DFT results

When a nitrogen interstitial defect in orthorhombic Ga3Zr2 (Fdd2) is calculated with r2SCAN, the change in the cell's net magnetic moment due to a single nitrogen interstitial is 0.00 μ_B.

When a nitrogen interstitial defect in orthorhombic CoZr3 (Pnma) is calculated with r2SCAN, the change in the cell's net magnetic moment due to a single nitrogen interstitial is 0.00 μ_B.

When interstitial N in LiSc5Al2 (P4/mmm) is calculated with r2SCAN, the change in the cell's net magnetic moment due to a single nitrogen interstitial is 1.91 μ_B.

When a nitrogen interstitial defect in cubic GaCu2Hf3 (Fd-3m) is calculated with r2SCAN, the change in the cell's net magnetic moment due to a single nitrogen interstitial is 0.00 μ_B.